Simulation summary

r2SCAN+U gives ZnMnF6 (No. 163) a K/G of 1.37, a longitudinal wave velocity of 4.74 km s⁻¹, a shear wave velocity of 2.88 km s⁻¹, a mean sound speed of 3.18 km s⁻¹, a Debye temp. of 421 K and a glass limit of κ_lat of 1.2 W/(m K).
r²SCAN gives Ag2AuBi (No. 123) a ρλ figure of merit along the worst transport axis of 12.1 ×10⁻¹⁶ Ω m².
r²SCAN predicts that Ca6Cu2Ga (No. 71) has a mean atomic volume of 29 Å3/atom.
r2SCAN+rVV10 shifted to the HSE06 gap gives Sr6Te5 (No. 12) a computed absorption threshold measured from the band-gap energy of 0.21 eV, a direct absorption onset at α = 10 μm⁻¹ of 1.40 eV, a coefficient of direct absorption for 589 nm light of 13 per μm and a limiting efficiency of a 0.5-micrometre-thick solar cell based on the direct absorption spectrum of 16.9 %.
r²SCAN gives V12MoAu3 (Pmmm) an average Bader volume of V of 11.7 Å3, an average Bader volume of Mo of 20.5 Å3 and an average Bader volume of Au of 22.6 Å3.
r²SCAN gives La2Rh2In3 (No. 12) a computed energy band gap of 0.0 eV.
r²SCAN gives L21 Ni2HfGa a wavelength of the reflectance dip of 460 nm and a reflectivity at the dip wavelength of 36 %.
HSE predicts that BaAgPb2F8 (No. 2) has a computed minimum direct band gap of 2.51 eV and a computed band gap with SOC of 2.46 eV.
r²SCAN gives Ca5LaIn3 (P63/mcm) a ρλ figure of merit along the worst transport axis of 46.1 ×10⁻¹⁶ Ω m² and a spin polarisation of the current of -30 %.
r²SCAN gives Pd7Pt2Bi2 (Imm2) a Fermi-level DOS including spin-orbit effects of 0.72 per eV per atom.
r²SCAN predicts that La2Pd6Sb (No. 12) has a La 5d projected DOS at the Fermi level (states/eV per La atom) of 0.57, a La 4f projected DOS at the Fermi level (states/eV per La atom) of 0.085, a Pd 4d projected DOS at the Fermi level (states/eV per Pd atom) of 0.54, a Sb 5s projected DOS at the Fermi level (states/eV per Sb atom) of 0.044 and a Sb 5p projected DOS at the Fermi level (states/eV per Sb atom) of 1.17.
r²SCAN predicts that RhPt (No. 166) has an average interband ε₂ between 800 and 2500 nm of 66.
r²SCAN gives BaZr(BO3)2 (R-3) an electron DOS effective mass of 1.7 m_e, an effective density of states at the conduction band edge at 300 K of 5.3e+19 cm⁻³, an energy separation to the next conduction band of 0.40 eV, a hole eff. mass of 3.2 m_e, a hole density-of-states effective mass of 3.7 m_e and an effective density of states at the valence band edge at 300 K of 1.8e+20 cm⁻³.
r2SCAN+rVV10 gives Tl6TaVS8 (No. 215) an E_f of -0.8 eV per atom.
r2SCAN+rVV10 gives RbInGa2Br8 (No. 147) an average Bader volume of Rb of 32.0 Å3, an average Bader volume of In of 33.0 Å3, an average Bader volume of Ga of 12.7 Å3 and an average Bader volume of Br of 39.5 Å3.
r²SCAN predicts that Zr2S3 (P21/m) has a 11 component of the elastic stiffness tensor in Voigt notation of 80.9 GPa, a 12 component of the elastic stiffness tensor in Voigt notation of 22.7 GPa, a 13 component of the elastic stiffness tensor in Voigt notation of 54.8 GPa, a 22 component of the elastic stiffness tensor in Voigt notation of 141 GPa, a 23 component of the elastic stiffness tensor in Voigt notation of 53.3 GPa and a 33 component of the elastic stiffness tensor in Voigt notation of 131 GPa.